Formula, Space group, System, Theory, Remark, Isotropic hyperfine parameter a(⁶⁹Ga) [MHz], Ga-69 dipolar hyperfine constant A_dip (A∥ = A_iso + 2A_dip) [MHz]
wurtzite GaN, P63mc, "Fe on Ga's site next to Si on Ga's site, charge +1, spin 5/2, about C1 symmetry, nucleus: Ga with 4 N at 1.94 to 1.96 Å, 3.19 Å from the atom with the most spin", DD-PBE0 on HSE06 geometries, the isotropic part lacks core polarization, 7.13, 1.13